{"compound": "reaction Ru(CH2CHCHCH2)(PhEt)* → Ru(CH2CHCHCH2)* + PhEt* on Ru(0001) precovered with 0.6 PhEt per nm²", "system": "1.59 nm² cell, PhEt: ethylbenzene", "method": "harmonic transition-state theory on rev-vdW-DF2", "remark": "this method missed its lab check on clean surfaces' barriers; may be too fast, as any rise to the separated fragments isn't counted", "log10 of the forward rate constant in s⁻¹ at 200 °C": 11.3, "log10 of the forward rate constant in s⁻¹ at 300 °C": 11.7, "log10 of the forward rate constant in s⁻¹ at 400 °C": 11.9, "log10 of the reactive sticking coefficient at 300 °C, neglecting site blocking by the layer": 0.0}
{"compound": "elementary step MoF5* + * → MoF4* + F* on Mo(321)", "method": "harmonic transition-state theory on rev-vdW-DF2", "remark": "this method missed its lab check on barriers; it probably has a faster way to split", "log10 of the forward rate constant in s⁻¹ at 200 °C": 12.3, "log10 of the forward rate constant in s⁻¹ at 300 °C": 12.4, "log10 of the forward rate constant in s⁻¹ at 400 °C": 12.4, "log10(k_rev/s⁻¹) at 300 °C, per site at unit coverages": -0.6, "base-10 logarithm of the reactive sticking coefficient at 300 °C": 0.0}